Calculated properties

Q: What does PBEsol ΔSCF on r2SCAN+rVV10 geometries give for a C atom (in C6H16NSi; bonded to H, N and 2 C; one of 2 alike) of reacted SiH3(NiPr2) (split into C6H16NSi (on O) and H (on Si)) on dehydrated amorphous SiO2 with strained, exposed Si sites and 1.4 free OH/nm² (areal coverage of 0.69 per square nanometer) (remark: not checked against measurements; one small patch, and a learned potential made the glass; the surface is metastable, as it has a lower form; other products may be lower)?
A: The core-level C 1s binding-energy shift (relative to C bonded to H, N and 2 C in gaseous SiH3(NiPr2)) is -0.19 eV.